Computed values

We ran HSE06 on CaCuMnTe3 in P2_1/m and found that its computed band gap is 0.0 eV.

We ran HSE06 on MnRhVSe4 in P1 and found that its computed band gap is 0.9 eV.

When V6O7F5 in P1 is calculated with HSE06, the computed band gap is 1.1 eV.

When MnC4N6 in P42/mnm is calculated with HSE06, the computed band gap is 5.0 eV.

We ran HSE06 on KLiZn2Br6 in C2/c and found that its computed band gap is 4.7 eV.

When MgHf2Nb in P4/mmm is calculated with r2SCAN, the computed band gap is 0.0 eV.

We ran HSE06 on BaAcMnS4 in Cmcm and found that its computed band gap is 0.0 eV.

We ran r²SCAN+rVV10 on Tl2ZnGeCl6 in R-3 and found that its computed band gap is 2.3 eV.

We ran HSE06 on Sr2EuOsO6 in P21/c and found that its computed band gap is 2.1 eV.

When S in C2 is calculated with HSE06, the computed band gap is 3.1 eV. When S (Fddd) is measured, the band gap is 2.5 eV.

When LaRhGeSi2 in I4mm is calculated with HSE06, the computed band gap is 0.0 eV.

We ran HSE06 on Al2GeTe4 in I-4 and found that its computed band gap is 0.9 eV.